DFT results

Compound  Symmetry  Theory  Result
Rh3PtSn  P-1  r2SCAN meta-GGA  density of states at the Fermi energy 0.95 per eV per atom
Ta7Mo  C2/m  r2SCAN meta-GGA  stiffness coefficient c44 64.5 GPa; stiffness coefficient c55 73.2 GPa; stiffness coefficient c66 67.7 GPa; stiffness coefficient c15 3.0 GPa; stiffness coefficient c25 0.4 GPa; stiffness coefficient c35 -0.2 GPa
LaPt2Zn  R-3m  r2SCAN meta-GGA  real part ε1 of the complex permittivity for 633 nm light -1.9; ε2 at 633 nm 19
tetragonal Zn₃Sr₄Sb₈  No. 121  r2SCAN+rVV10  L* value 59; CIELAB a* 18; CIELAB b* (+ yellow, − blue) -10; CIELAB chroma C* 21
orthorhombic Ag₂Pd₃Y  No. 65  r2SCAN meta-GGA  unscreened free-electron (Drude) plasma energy 4.87 eV; smallest eigenvalue of the unscreened plasma frequency tensor 4.12 eV; position of the lowest plasmon resonance 8.09 eV; total solar absorptance of an opaque surface 45 %; luminous transmittance T_lum for a 10 nm thin film 30 %; width of the hyperbolic frequency range 0.00 eV
tetragonal Pd₅MgSc₄  No. 123  r2SCAN meta-GGA  3d orbital population per Sc atom (occupied states) 1.7; mean energy of the filled scandium 3d states measured from the Fermi level -2.48 eV; 4d orbital population per Pd atom (occupied states) 9.4; mean energy of the filled palladium 4d states measured from the Fermi level -3.62 eV
triclinic GeAs₂O₇  No. 2  r2SCAN meta-GGA  bulk modulus K 73 GPa
orthorhombic PtSiSb  No. 61  r2SCAN meta-GGA  bulk modulus K 135 GPa
triclinic Ga₂CdSe₃S  No. 1  r2SCAN+rVV10  electron effective mass m* 0.19 m₀
trigonal CsOsP₂O₈  No. 147  r2SCAN meta-GGA  cell volume per atom 15.7 Å3/atom
hexagonal ZnCuSc  No. 187  r2SCAN meta-GGA  ρλ along the worst axis 14.5 ×10⁻¹⁶ Ω m²
Tb6RhBr10  P-1  r2SCAN+rVV10  onset of opposite-spin states below the top of the valence band 0.06 eV; opposite-spin conduction band edge above the CBM 0.60 eV